First-principles data

crystal	space group	case	functional	calculated largest energy gap near the Fermi level [eV]	calculated HOMO-LUMO energy gap ΔE$_{HL}$ [eV]
Li$_2$PdTeO$_6$	R3, rhombohedral	neutral tellurium-on-palladium antisite defect, 40-atom cell	GGA-PBEsol	1.131	1.131